* hexagonal CdSrOTe [P6_3mc], on the lattice of SrZnOTe: HSE06 calculated smallest valence-to-conduction band gap at the same k-point 2.304 eV
* CdZnS2 [Pmn21], on the lattice of CdZnSe2: rSCAN calculated smallest valence-to-conduction band gap at the same k-point 1.512 eV
* trigonal zinc titanium nitride [P3m1]: HSE06 calculated smallest valence-to-conduction band gap at the same k-point 2.469 eV
* GeBiTe2Se [C2], +0.5% biaxial strain in the (001) plane: DD-r2SCANH calculated smallest valence-to-conduction band gap at the same k-point 0.795 eV